Compound	Symmetry	Method	Remark	Average electron effective mass [mₑ]
Cs₂AuCuSe₂	C2/m	GGA-PBEsol	-	0.34
In4AlN5	Imm2	r²SCAN	-	0.07
Rb₄Pt₂S₂TeSe	Cm	r²SCAN	doubtful	0.63
Li₂SrBr₄	C2/m	GGA-PBEsol	-	0.36
Hf₂TiO₆	C2/m	BLYP	-	1.83
Li₂Pb₂S₃	C2/m	r2SCAN+rVV10	-	0.25
Ga₂Al₃P₂As₃	R3m	HLE17	-	0.16
ZnHfO₃	R3̄	GGA-PBEsol	-	0.39
CsGaPH	P3m1	HSE06	-	0.17
ScGaAl₂N₄	P4mm	LDA	-	0.21
Fr₂In₂I₃Br	Pm	GGA-PBEsol	-	0.41
Cd₈S₂Te₅Se	P1	HISS	-	0.13
Rb₂SO₂F₄	I4/mmm	GGA-PBEsol	-	0.82
RbNaBe2P2	P4mm	r2SCAN+D4	-	0.31
Cd₄ZnS₅	R3m	r²SCAN	-	0.16
Sn₂HfGeP₄	Cm	r2SCAN+D3(BJ)	-	0.57
CaMgPH	R-3m	GGA-PBEsol	-	0.49
YSc₂In₂N₅	Cm	optB88-vdW	-	0.47
YInP₂O₈	I4̄m2	GGA-PBEsol	-	0.50
AgHg₂BS₄	I4̄	mBJ	-	0.21
Pb₂Sn₂Te₂SSe	Cm	r²SCAN	-	0.16
Fr₂BaSrF₆	Fm3̄m	r²SCAN	-	0.42
Rb₂CaMgF₆	Fm3̄m	LDA	-	0.47
Bi3SbIn4O12	Pm	r2SCAN+D4	-	0.66